| formula | symmetry | system | method | result |
|---|---|---|---|---|
| Pb8 S3 Se1 Te4 | I4/mmm, no. 139 | - | PET-MAD-S 1.6 (machine-learned potential) | maximum zone-centre phonon frequency ω_max of the modelled cell 155.6 cm^-1 |
| Ag1 O4 Re1 | I4₁/a, no. 88 | - | r²SCAN | maximum zone-centre phonon frequency ω_max of the modelled cell 958.3 cm^-1 |
| Ag1 Au3 In1 Y1 | R3m, no. 160 | - | PET-OMat-S (machine-learned potential) | maximum zone-centre phonon frequency ω_max of the modelled cell 215.0 cm^-1 |
| Al2 Cl5 F1 | - | free-standing 2D crystal | PET-OMat-S (machine-learned potential) | maximum zone-centre phonon frequency ω_max of the modelled cell 514.5 cm^-1 |
| Br6 Cd1 Cs2 Hg1 | P3̄m1, no. 164 | - | PET-MAD-S 1.6 (machine-learned potential) | maximum zone-centre phonon frequency ω_max of the modelled cell 170.5 cm^-1 |
| B3 Ca1 Li1 Mg3 N6 | R3̄m, no. 166 | - | r²SCAN | maximum zone-centre phonon frequency ω_max of the modelled cell 1851 cm^-1 |
| Mg1 O4 Zn3 | Pm3̄m, no. 221 | - | GGA-PBEsol | maximum zone-centre phonon frequency ω_max of the modelled cell 474.6 cm^-1; mixing energy relative to MgO and ZnO in the Fm3̄m structure -6.230 meV atom⁻¹ |
| Ba4 Hf1 O12 Ti1 Zr2 | I4mm, no. 107 | - | MACE-MPA-0 (machine-learned potential) | maximum zone-centre phonon frequency ω_max of the modelled cell 754.4 cm^-1; mixing energy relative to Ba₂ZrTiO₆ and Ba₂ZrHfO₆ in the P4mm structure 10.55 meV atom⁻¹ |
| Cd1 Mg2 S3 | Cmc2₁, no. 36 | - | GGA-PBEsol | maximum zone-centre phonon frequency ω_max of the modelled cell 347.6 cm^-1; mixing energy relative to CdS and MgS in the P63mc structure 0.375 meV atom⁻¹ |
| SnPbGeSi3N8 | Pm | - | PET-OMat-S (machine-learned potential) | maximum zone-centre phonon frequency ω_max of the modelled cell 966.2 cm^-1; mixing energy relative to Sn₂GeSi₃N₈ and Pb₂GeSi₃N₈ in the Pm structure 5.462 meV atom⁻¹ |
| Al1 N2 Sc1 | P4/mmm, no. 123 | - | GGA-PBEsol | maximum zone-centre phonon frequency ω_max of the modelled cell 630.3 cm^-1; mixing energy relative to ScN and AlN in the Fm3̄m structure 184.3 meV atom⁻¹ |
| Ge1 Si7 | P4̄3m, no. 215 | - | Tersoff (force field) | maximum zone-centre phonon frequency ω_max of the modelled cell 527.4 cm^-1; mixing energy relative to Ge and Si in the Fd3̄m structure 3.062 meV atom⁻¹ |
| Hf1 O4 Ti1 | I4₁md, no. 109 | - | GGA-PBE | maximum zone-centre phonon frequency ω_max of the modelled cell 781.9 cm^-1 |
| HfZrPbSiO8 | I-4m2 | - | MACE-MPA-0+D3(BJ) (machine-learned potential) | maximum zone-centre phonon frequency ω_max of the modelled cell 906.7 cm^-1 |
| Al1 O6 Pb2 Ta1 | Fm3̄m, no. 225 | - | r²SCAN | maximum zone-centre phonon frequency ω_max of the modelled cell 832.9 cm^-1; ν_VRH 0.277; polycrystalline longitudinal sound velocity 5.744 km/s; polycrystalline transverse sound velocity 3.191 km/s; Debye temperature from elastic constants 461.2 K |
| Cd2 S1 Te1 | P4̄m2, no. 115 | - | Stillinger-Weber (force field) | maximum zone-centre phonon frequency ω_max of the modelled cell 362.5 cm^-1; mixing energy relative to CdTe and CdS in the F4̄3m structure 37.15 meV atom⁻¹ |